{"formula": "Y3GaO6", "sg": "Cmc21", "case": "pressure: 10 GPa", "xc": "mBJ", "photon energy at which the absorption coefficient reaches 10 μm⁻¹ [eV]": 6.700, "reflectivity at 589 nm [%]": 9.236, "n at 589 nm": 1.873, "extinction coefficient at 589 nm": 0.000, "n at 193 nm": 2.388, "extinction coefficient at 193 nm": 0.066}
{"formula": "Na2HI", "sg": "P4/mmm", "xc": "LDA", "photon energy at which the absorption coefficient reaches 10 μm⁻¹ [eV]": 3.226, "reflectivity at 589 nm [%]": 12.44, "n at 589 nm": 2.090, "extinction coefficient at 589 nm": 0.000, "n at 193 nm": 2.125, "extinction coefficient at 193 nm": 0.823}
{"formula": "Cu2ZnSiTe4", "sg": "P1", "xc": "PBE0", "photon energy at which the absorption coefficient reaches 10 μm⁻¹ [eV]": 2.372, "reflectivity at 589 nm [%]": 30.67, "n at 589 nm": 3.471, "extinction coefficient at 589 nm": 0.190, "n at 193 nm": 2.359, "extinction coefficient at 193 nm": 2.154}
{"formula": "SiC", "sg": "P3m1", "case": "+2.25% shear strain between [11-20] and [0001]", "xc": "SCAN0", "photon energy at which the absorption coefficient reaches 10 μm⁻¹ [eV]": 6.559, "reflectivity at 589 nm [%]": 17.26, "n at 589 nm": 2.421, "extinction coefficient at 589 nm": 0.000, "n at 193 nm": 3.229, "extinction coefficient at 193 nm": 0.121, "experiment": "unstrained SiC (phase not stated): refractive index = 2.67 (at 589 nm)"}